Calculated properties

Compound	Case	Method	Remark	Result
water attack on cluster-modeled SiGe (Si(GeH3)(OH)2-GeH3) with Si-Ge bond rupture in aqueous solution	extra explicit H2O: 4, medium: pure water, mechanism: associative	LC-ωPBE-D3(BJ)/SMD//B3LYP-D4	this method missed its lab check	complexation free energy at 25 °C (reactant complex minus separated reactants) 16.7 kJ/mol; G(TS1) − G(separated reactants) for Si–O formation at 25 °C 65.6 kJ/mol; Gibbs free energy of the first intermediate (adduct) relative to the separated reactants at 25 °C 64.7 kJ/mol; free energy of the second transition state (Si–Ge bond breaking and hydrogen transfer) with respect to the isolated reactants at 25 °C 85.5 kJ/mol; relative Gibbs energy ΔG of INT2 (bond cleaved, incoming group bound to the central atom, 25 °C, separated reactants as zero) 67.5 kJ/mol; relative Gibbs energy of the post-reaction complex (25 °C, separated reactants as zero) -69.4 kJ/mol
water attack on cluster-modeled SnO2 (Sn(OH)F2-OSn(OH)3) with Sn-O bond rupture in aqueous solution	hydrolysis pathway, in pure water, 3 extra water molecules treated explicitly	LC-ωPBE-D3(BJ)/SMD//B3LYP-D4	this method missed its lab check; includes the metal's uptake of water; the metal may hold too few waters; forms with a further bridge, which can be much lower, were left out	complexation free energy at 25 °C (reactant complex minus separated reactants) -143.5 kJ/mol; free energy change from the separate reactants to the Sn-O bond-breaking transition state at 25 °C -90.5 kJ/mol; relative Gibbs energy of the post-reaction complex (25 °C, separated reactants as zero) -114.1 kJ/mol
breaking of the Ti-O bond of TiF3-OSi(OH)3 by water in aqueous solution (a model cluster for titanium silicate)	hydrolysis pathway, in pure water, 3 extra water molecules treated explicitly	LC-ωPBE-D3(BJ)/SMD//B3LYP-D4	this method missed its lab check; includes the metal's uptake of water; the metal may hold too few waters; forms with a further bridge, which can be much lower, were left out	complexation free energy at 25 °C (reactant complex minus separated reactants) -36.9 kJ/mol; relative Gibbs energy of the post-reaction complex (25 °C, separated reactants as zero) -16.1 kJ/mol
HF attack on Si(OH)3-OH in water with cleavage of the Si-O bond	associative attack at 1 molar etchant, with 6 more water molecules included explicitly	ωB97M-V/C-PCM//B3LYP-D4	this method missed its lab check	complexation free energy at 25 °C (reactant complex minus separated reactants) 15.1 kJ/mol; G(TS1) − G(separated reactants) for Si–F formation at 25 °C 62.9 kJ/mol; Gibbs free energy of the first intermediate (adduct) relative to the separated reactants at 25 °C 44.1 kJ/mol; free energy of intermediate 2 (an adduct) with respect to the isolated reactants at 25 °C 21.4 kJ/mol; relative Gibbs energy of TS3 (Si-O scission, 25 °C, separated reactants = 0) 27.9 kJ/mol; relative Gibbs energy of the post-reaction complex (25 °C, separated reactants as zero) -5.1 kJ/mol
the aqueous oxidation of the Si-Si bond of SiH(OSiH3)2-SiH3 (a cluster model of silicon's native oxide) by H2O2 with F⁻	3 further explicit waters, etchant at 1 mol/L, its parts already together, multistep oxidation	ωB97M-V/C-PCM//B3LYP-D4	this method missed its lab check	complexation free energy at 25 °C (reactant complex minus separated reactants) 38.4 kJ/mol; Gibbs energy of activation for TS1 measured from the separated reactants (Si-O formation and H transfer, 25 °C) 40.1 kJ/mol; relative Gibbs energy of the intermediate adduct (25 °C, separated reactants taken as zero) 36.8 kJ/mol; G_rel of TS2 (Si–O formation, Si–Si and O–O scission, 25 °C, zero at isolated reactants) 70.1 kJ/mol; relative Gibbs energy of the post-reaction complex (25 °C, separated reactants as zero) -511.4 kJ/mol
the aqueous cleavage of the Si-N bond of Si(NH2)3-NH2 (a cluster model of silicon nitride) by H3PO4	6 further explicit waters, etchant at 1 mol/L, associative path	r2SCAN-D4/SMD//B3LYP-D4	this method missed its lab check	complexation free energy at 25 °C (reactant complex minus separated reactants) -26.5 kJ/mol; Gibbs energy of activation for TS1 measured from the separated reactants (Si-O formation and H transfer, 25 °C) -1.9 kJ/mol; relative Gibbs energy of the intermediate adduct (25 °C, separated reactants taken as zero) -90.1 kJ/mol; relative free energy of TS2 at 25 °C (Si-N cleavage, separated reactants taken as zero) -43.1 kJ/mol; relative Gibbs energy of the post-reaction complex (25 °C, separated reactants as zero) -111.7 kJ/mol
aqueous oxidation of the Ge-H bond of GeH2(SiH3)-H (a SiGe cluster model) by peracetic acid with HF	one-step oxidation mechanism, with 3 additional explicit waters, etchant as a preformed complex at 1 M	ωB97M-V/C-PCM//B3LYP-D4	this method missed its lab check	complexation free energy at 25 °C (reactant complex minus separated reactants) 33.9 kJ/mol; relative Gibbs energy of the post-reaction complex (25 °C, separated reactants as zero) -337.6 kJ/mol
the aqueous cleavage of the B-O bond of B(OH)F-OSi(OH)3 (a cluster model of borosilicate glass) by two HF	3 further explicit waters, etchant at 1 mol/L, its parts already together, associative path	LC-ωPBE-D3(BJ)/SMD//B3LYP-D4	this method missed its lab check	complexation free energy at 25 °C (reactant complex minus separated reactants) 21.4 kJ/mol; Gibbs energy of activation for TS1 measured from the separated reactants (B-F formation and H transfer, 25 °C) 45.2 kJ/mol; relative Gibbs energy of the intermediate adduct (25 °C, separated reactants taken as zero) -10.0 kJ/mol; relative Gibbs energy of the post-reaction complex (25 °C, separated reactants as zero) -27.0 kJ/mol